First-principles data

DFT-r2SCAN predicts that Zn3Ni2Y4 (P2/m, #10) has an average volume per atom of 21 Å^3/atom.
DFT-r2SCAN predicts that Ga5Ni2Y (Immm, #71) has an average volume per atom of 16 Å^3/atom.
DFT-r2SCAN predicts that TbAl4 (Imma) has an average volume per atom of 19 Å^3/atom.
DFT-r2SCAN predicts that Sn2Al3ZnCa3 (P-62m, #189) has an average volume per atom of 23 Å^3/atom.
DFT-r2SCAN predicts that Zn23Zr6As (Fm-3m, #225) has an average volume per atom of 15 Å^3/atom.
DFT-r2SCAN gives Ba2PtPuO6 (C2/m) an average volume per atom of 16 Å^3/atom.
r2SCAN+rVV10 predicts that ZnRb2GeS4 (Fddd, #70) has an average volume per atom of 27 Å^3/atom.
r2SCAN+U+rVV10 gives MoTl2CsBr6 (P21/c, #14) an average volume per atom of 35 Å^3/atom.
DFT-r2SCAN predicts that NiPd2Pt7Sb2 (Cmmm) has an average volume per atom of 16 Å^3/atom.
r2SCAN+rVV10 gives GaIn2Ag3Se6 (C2, #5) an average volume per atom of 27 Å^3/atom.
r2SCAN+rVV10 gives Tm2ErTl3Te6 (C2/m, #12) an average volume per atom of 33 Å^3/atom.
DFT-r2SCAN predicts that Ir2Rh3Fe3 (Pmmm, #47) has an average volume per atom of 13 Å^3/atom.
r2SCAN+U predicts that VZnLa2O6 (P21/c, #14) has an average volume per atom of 12 Å^3/atom.
DFT-r2SCAN gives NpUSr2N6 (C2/m, #12) an average volume per atom of 15 Å^3/atom.
DFT-r2SCAN gives Ag5Cu2 (C2/m, #12) an average volume per atom of 16 Å^3/atom.
DFT-r2SCAN predicts that Tc2SrBa3N6 (P-3m1, #164) has an average volume per atom of 21 Å^3/atom.